DFT results

With GGA-PBE, we obtain for Hf<sub>2</sub>Se<sub>10</sub>Zr<sub>3</sub> (space group C2/m, No. 12) a lattice parameter along the a axis of 12.64 Å, a unit cell dimension b of 5.003 Å, a unit-cell parameter c of 12.01 Å, a D<sub>calc</sub> of 7.052 g/cm3, a mean nearest-neighbor separation of 2.689 Å and a β angle of the conventional unit cell of 118.3 degrees. With GGA-PBE, we obtain for Li<sub>2</sub>NbO<sub>6</sub>Ta (space group R3, No. 146) (+1.5% biaxial strain in the (0001) plane) a strain along the (0001) plane normal of -0.363 %.